{"formula": "ordered Mg₀.₅Cd₀.₅O", "sg": "No. 8", "case": "at T = 300 K", "xc": "r²SCAN", "median phonon MFP for thermal transport [nm]": 60, "median velocity of the phonons responsible for heat conduction [km/s]": 2.9, "median relaxation time τ of the heat carriers [ps]": 24}
{"formula": "alpha-bismuth selenide", "case": "at T = 300 K", "xc": "r2SCAN+rVV10", "median phonon MFP for thermal transport [nm]": 34, "median velocity of the phonons responsible for heat conduction [km/s]": 1.5, "median relaxation time τ of the heat carriers [ps]": 23}
{"formula": "ordered MgSe₀.₅S₀.₅", "sg": "No. 166", "case": "at T = 600 K", "xc": "r²SCAN", "median phonon MFP for thermal transport [nm]": 7.4, "median velocity of the phonons responsible for heat conduction [km/s]": 3.2, "median relaxation time τ of the heat carriers [ps]": 2.5}
{"formula": "BaLa₂IrO₆(O₂)", "sg": "No. 10", "case": "at T = 600 K", "xc": "r²SCAN", "median phonon MFP for thermal transport [nm]": 6.1, "median velocity of the phonons responsible for heat conduction [km/s]": 2.4, "median relaxation time τ of the heat carriers [ps]": 2.5}
{"formula": "strontium iron niobium oxide Sr₄FeNbO₈", "sg": "No. 65", "case": "at T = 300 K", "xc": "r2SCAN+U", "median phonon MFP for thermal transport [nm]": 2.2, "median velocity of the phonons responsible for heat conduction [km/s]": 3.2, "median relaxation time τ of the heat carriers [ps]": 0.73}
{"formula": "BaSrCa₂Sb₂O", "sg": "No. 107", "case": "at T = 300 K", "xc": "r2SCAN+rVV10", "median phonon MFP for thermal transport [nm]": 35, "median velocity of the phonons responsible for heat conduction [km/s]": 2.4, "median relaxation time τ of the heat carriers [ps]": 15}
{"formula": "Bi2MnSnO6", "sg": "R3", "case": "at 300 K", "xc": "r2SCAN+U", "median phonon MFP for thermal transport [nm]": 33, "median velocity of the phonons responsible for heat conduction [km/s]": 2.1, "median relaxation time τ of the heat carriers [ps]": 12}
{"formula": "Na5NpO6", "sg": "C2/m", "case": "at 300 K", "xc": "r²SCAN", "median phonon MFP for thermal transport [nm]": 14, "median velocity of the phonons responsible for heat conduction [km/s]": 2.9, "median relaxation time τ of the heat carriers [ps]": 5.8}
{"formula": "barium zinc arsenide Ba₂ZnAs₂", "sg": "No. 72", "case": "at T = 600 K", "xc": "r2SCAN+rVV10", "median phonon MFP for thermal transport [nm]": 11, "median velocity of the phonons responsible for heat conduction [km/s]": 1.8, "median relaxation time τ of the heat carriers [ps]": 5.1}
{"formula": "CsYSe4", "sg": "P4/nbm", "case": "at 600 K", "xc": "r2SCAN+rVV10", "median phonon MFP for thermal transport [nm]": 10, "median velocity of the phonons responsible for heat conduction [km/s]": 2.0, "median relaxation time τ of the heat carriers [ps]": 5.1}
{"formula": "aluminum fluoride", "sg": "No. 129", "case": "at T = 300 K", "xc": "r²SCAN", "median phonon MFP for thermal transport [nm]": 7.2, "median velocity of the phonons responsible for heat conduction [km/s]": 3.3, "median relaxation time τ of the heat carriers [ps]": 2.3}
{"formula": "B2 rhodium aluminide", "case": "at T = 600 K", "xc": "r²SCAN", "median phonon MFP for thermal transport [nm]": 22, "median velocity of the phonons responsible for heat conduction [km/s]": 3.1, "median relaxation time τ of the heat carriers [ps]": 6.5}
{"formula": "CaSiTeO₆", "sg": "No. 149", "case": "at T = 600 K", "xc": "r²SCAN", "median phonon MFP for thermal transport [nm]": 20, "median velocity of the phonons responsible for heat conduction [km/s]": 3.7, "median relaxation time τ of the heat carriers [ps]": 4.8}
{"formula": "NiGa₂GeO₆", "sg": "No. 15", "case": "at T = 600 K", "xc": "r2SCAN+U", "median phonon MFP for thermal transport [nm]": 67, "median velocity of the phonons responsible for heat conduction [km/s]": 3.8, "median relaxation time τ of the heat carriers [ps]": 13}
{"formula": "bismuth manganese tungsten oxide BiMnWO₆", "sg": "No. 9", "case": "at T = 300 K", "xc": "r2SCAN+U", "median phonon MFP for thermal transport [nm]": 13, "median velocity of the phonons responsible for heat conduction [km/s]": 1.9, "median relaxation time τ of the heat carriers [ps]": 6.4}
{"formula": "strontium nitride chloride", "sg": "No. 166", "case": "at T = 300 K", "xc": "r²SCAN", "median phonon MFP for thermal transport [nm]": 14, "median velocity of the phonons responsible for heat conduction [km/s]": 2.4, "median relaxation time τ of the heat carriers [ps]": 6.0}